crystal  symmetry  case  method  remark  result
Sr<sub>2</sub>RhTaO<sub>6</sub>  I4/m  native O interstitial  r2SCAN with HSE06 band edges  further charges may be stable  number of unpaired electrons per defect of charge 0 0.00; number of unpaired electrons per defect of charge -1 1; number of unpaired electrons per defect of charge -2 0.00
ZrCuGa<sub>2</sub>  P4/mmm  (111) facet, ZrCuGa<sub>2</sub> termination above ZrCuGa<sub>2</sub>  r2SCAN  -  vertical relaxation of surface gallium (negative towards the centre of the slab) 0.09 Å; vertical relaxation of surface zirconium (negative towards the centre of the slab) -0.10 Å; vertical relaxation of surface copper (negative towards the centre of the slab) -0.10 Å
Pr6RuBr10  P-1  (010) surface, ending in Br over Br and Pr, from the bulk band edges  HSE06  4f levels left out  ionisation energy 4.13 eV
Cd<sub>4</sub>Te<sub>3</sub>Se  P-43m  N-on-Se substitution, at the allowed chemical potentials that minimize its formation energy  r2SCAN+rVV10 with HSE06 band edges  -  formation energy in the 0 charge state with the Fermi level at the valence band maximum 3.48 eV; formation energy in the -1 charge state with the Fermi level at the valence band maximum 3.56 eV